Computed values

monoclinic CsAgCdTe2 (cesium silver cadmium telluride) (space group P21/c, no. 14) was studied in r2SCAN+rVV10, where its ρ equals 6.08 g/cm3, its energy relative to competing phases equals 25 meV per atom and its cohesive energy of the solid equals 2.76 eV/atom.

hexagonal YSi2 was studied in r2SCAN meta-GGA, where its ρ equals 4.20 g/cm3, its energy relative to competing phases equals 94 meV per atom, its cohesive energy of the solid equals 5.03 eV/atom and its electronic density of states at the Fermi level N(EF) equals 0.61 per eV per atom. Experimentally, it has a density of 4.265 g/cm³ (hexagonal, X-ray).

Within r2SCAN meta-GGA, hexagonal SrAg5 intermetallic (space group P6/mmm, no. 191) is found to have a ρ of 8.02 g/cm3, an energy relative to competing phases of -25 meV per atom, a cohesive energy of the solid of 2.87 eV/atom and an electronic density of states at the Fermi level N(EF) of 0.38 per eV per atom. When it is measured, the density is 8.16 g/cm³ (hexagonal).

CeCd2O2F4 (space group P-3m1) was studied in r2SCAN+rVV10, where its ρ equals 6.37 g/cm3 and its cohesive energy of the solid equals 4.61 eV/atom.

tetragonal TiBi intermetallic (space group P4/nmm, no. 129) was studied in r2SCAN meta-GGA, where its ρ equals 8.46 g/cm3, its energy relative to competing phases equals 24 meV per atom, its cohesive energy of the solid equals 3.70 eV/atom and its electronic density of states at the Fermi level N(EF) equals 0.67 per eV per atom.

alpha-NaVO3 (space group C2/c) was studied in r2SCAN meta-GGA, where its ρ equals 2.93 g/cm3, its energy relative to competing phases equals -45 meV per atom and its cohesive energy of the solid equals 5.36 eV/atom. In the lab, it shows a density of 2.91 g/cm³ (α, monoclinic, single crystal, directly measured).

La4P3Se (space group Pm-3m) was studied in r2SCAN+rVV10, where its ρ equals 5.46 g/cm3, its energy relative to competing phases equals 13 meV per atom, its cohesive energy of the solid equals 5.76 eV/atom and its electronic density of states at the Fermi level N(EF) equals 0.24 per eV per atom.

Li4HfTiN4 (space group P2/m) was studied in r2SCAN meta-GGA, where its ρ equals 5.52 g/cm3, its energy relative to competing phases equals 28 meV per atom and its cohesive energy of the solid equals 4.93 eV/atom.

monoclinic Na2MgGeS4 (space group Pc, no. 7) was studied in r2SCAN+rVV10, where its ρ equals 2.60 g/cm3 and its cohesive energy of the solid equals 3.70 eV/atom.

CrVO4-type GaPO4 was studied in r2SCAN meta-GGA, where its ρ equals 4.43 g/cm3, its energy relative to competing phases equals 29 meV per atom and its cohesive energy of the solid equals 5.21 eV/atom. In experiments on GaPO4 (α-quartz homeotype, P3121), the density is 3.57 g/cm³ (single crystal, 298 K).

orthorhombic YSnGe (yttrium tin germanide) (space group Cmcm, no. 63) was studied in r2SCAN meta-GGA, where its ρ equals 6.49 g/cm3, its energy relative to competing phases equals -12 meV per atom, its cohesive energy of the solid equals 4.42 eV/atom and its electronic density of states at the Fermi level N(EF) equals 0.39 per eV per atom.

Within r2SCAN+rVV10, trigonal CaBr2 (calcium bromide) (space group P-3m1, no. 164) is found to have a ρ of 3.44 g/cm3, an energy relative to competing phases of -857 meV per atom and a cohesive energy of the solid of 4.02 eV/atom. As measured, CaBr2 (Pnnm) has a density of 3.353 g/cm³ (given as specific gravity) and a cohesive energy of 263.8 kcal/mol (298 K).

Within r2SCAN meta-GGA, rhombohedral Na3Au3As2 (sodium gold arsenide) (space group R-3m, no. 166) is found to have a ρ of 7.32 g/cm3, an energy relative to competing phases of 22 meV per atom and a cohesive energy of the solid of 2.86 eV/atom.

Within r2SCAN meta-GGA, cubic Ra2SmTaO6 (radium samarium tantalum oxide) (space group Fm-3m, no. 225) is found to have a ρ of 9.07 g/cm3 and an energy relative to competing phases of -74 meV per atom.

orthorhombic NaTlTeO3 (space group Iba2, no. 45) was studied in r2SCAN+rVV10, where its ρ equals 6.43 g/cm3 and its cohesive energy of the solid equals 3.74 eV/atom.

Within r2SCAN+rVV10, tetragonal Ti2Rh intermetallic (space group I4/mmm, no. 139) is found to have a ρ of 7.29 g/cm3, an energy relative to competing phases of -48 meV per atom, a cohesive energy of the solid of 5.86 eV/atom and an electronic density of states at the Fermi level N(EF) of 0.40 per eV per atom. Experiment gives Ti2Rh (phase not stated) a density of 6.76 g/cm³.

orthorhombic RuRhAs2 (ruthenium rhodium arsenide) (space group Pmn21, no. 31) was studied in r2SCAN meta-GGA, where its ρ equals 9.53 g/cm3, its energy relative to competing phases equals -1 meV per atom, its cohesive energy of the solid equals 4.82 eV/atom and its electronic density of states at the Fermi level N(EF) equals 0.23 per eV per atom.

cubic AgTeS (space group P213, no. 198) was studied in r2SCAN meta-GGA, where its ρ equals 6.13 g/cm3, its energy relative to competing phases equals 47 meV per atom, its cohesive energy of the solid equals 2.73 eV/atom and its electronic density of states at the Fermi level N(EF) equals 0.57 per eV per atom.

Within r2SCAN meta-GGA, cubic Y3Th12P16 (yttrium thorium phosphide) (space group Im-3m, no. 229) is found to have a ρ of 7.38 g/cm3, a cohesive energy of the solid of 6.14 eV/atom and an electronic density of states at the Fermi level N(EF) of 0.353 per eV per atom.

Hf3Pd2 (space group I4/mmm) was studied in r2SCAN meta-GGA, where its ρ equals 13.12 g/cm3, its energy relative to competing phases equals 51 meV per atom, its cohesive energy of the solid equals 5.99 eV/atom and its electronic density of states at the Fermi level N(EF) equals 0.96 per eV per atom.

tetragonal ZrTiSb (zirconium titanium antimonide) (space group I4/mmm, no. 139) was studied in r2SCAN+rVV10, where its ρ equals 7.07 g/cm3, its energy relative to competing phases equals -51 meV per atom, its cohesive energy of the solid equals 5.31 eV/atom and its electronic density of states at the Fermi level N(EF) equals 0.56 per eV per atom.

picotpaulite (TlFe2S3) (nonmagnetic calculation) was studied in r2SCAN+rVV10, where its ρ equals 5.88 g/cm3, its cohesive energy of the solid equals 3.89 eV/atom and its electronic density of states at the Fermi level N(EF) equals 0.477 per eV per atom. In experiments on TlFe2S3 (picotpaulite), the density is 5.2 g/cm³ (calculated from X-ray cell).

Within DFT (PBEsol), orthorhombic Mg2B (magnesium boride) (space group Pnma, no. 62) is found to have a ρ of 2.22 g/cm3 and an electronic density of states at the Fermi level N(EF) of 0.35 per eV per atom.

Within r2SCAN meta-GGA, hexagonal Sr2Mg2AuP3 (strontium magnesium gold phosphide) (space group P63/mmc, no. 194) is found to have a ρ of 4.59 g/cm3, an energy relative to competing phases of 2 meV per atom and a cohesive energy of the solid of 3.69 eV/atom.

Within rev-vdW-DF2, monoclinic IrI3F2 (space group P2/m, no. 10) (nonmagnetic calculation) is found to have a ρ of 6.71 g/cm3 and an electronic density of states at the Fermi level N(EF) of 0.028 per eV per atom.

rock-salt BaTe (space group Fm-3m) was studied in r2SCAN+rVV10, where its ρ equals 5.10 g/cm3, its energy relative to competing phases equals -314 meV per atom and its cohesive energy of the solid equals 4.48 eV/atom. In experiments on it, the density is 5.13 g/cm³ (298 K) and the cohesive energy is 707 kJ/mol (heats of formation).

Within r2SCAN+rVV10, rhombohedral PdPt2S6 (palladium platinum sulfide) (space group R-3m, no. 166) is found to have a ρ of 6.72 g/cm3, an energy relative to competing phases of 35 meV per atom and a cohesive energy of the solid of 4.28 eV/atom.

Within r2SCAN meta-GGA, rhombohedral Rh3InPbSe2 (rhodium indium lead selenide) (space group R-3m, no. 166) is found to have a ρ of 9.65 g/cm3, an energy relative to competing phases of -10 meV per atom, a cohesive energy of the solid of 4.27 eV/atom and an electronic density of states at the Fermi level N(EF) of 0.05 per eV per atom.

cubic YMgTl2 intermetallic (space group Fm-3m, no. 225) was studied in DFT (PBE), where its ρ equals 8.32 g/cm3, its energy relative to competing phases equals 44 meV per atom, its cohesive energy of the solid equals 2.65 eV/atom and its electronic density of states at the Fermi level N(EF) equals 0.48 per eV per atom.

Within r2SCAN+rVV10, tetragonal YAgSe2 (yttrium silver selenide) (space group P-421m, no. 113) is found to have a ρ of 6.09 g/cm3 and a cohesive energy of the solid of 4.66 eV/atom. Experimentally, YAgSe2 (orthorhombic, AgErSe2 type, P212121) has a density of 5.79 g/cm³ (X-ray density).

Within r2SCAN+D4, orthorhombic HfNF (space group Pmmn, no. 59) is found to have a ρ of 8.96 g/cm3 and an energy relative to competing phases of 81 meV per atom.

monoclinic Y3InSb4O16 (space group P2, no. 3) was studied in r2SCAN meta-GGA, where its ρ equals 6.19 g/cm3, its energy relative to competing phases equals 28 meV per atom and its cohesive energy of the solid equals 5.31 eV/atom.